Crystal  Symmetry  System  Method  Remark  Isotropic part of the nitrogen-14 hyperfine tensor [MHz]  Nitrogen-14 anisotropic hyperfine parameter (A∥ − a)/2 [MHz]  Atomic spin population (Voronoi partitioning) [electrons]
beta-Si3N4  P63/m, No. 176  complex formed by a carbon atom occupying a silicon lattice site and a hydrogen interstitial, charge 0, spin 1/2, about Cs symmetry, nucleus: N with 1 C at 1.47 Å and 2 Si at 1.77 to 1.80 Å, 1.47 Å from the atom with the most spin, mean of 2 alike  DD-PBE0 on HSE06 geometries  this charge is never the stable one  6.92  3.19  0.061